Simulation summary

compound, space group, functional, remark, energy of mixing from ScFe2CP and ScRu2CP in the Cmcm structure [meV/atom]
Sc2Fe3RuC2P2, "Cm, No. 8", vdW-DF2, doubtful: it includes the strain energy of another functional's geometry, 11.29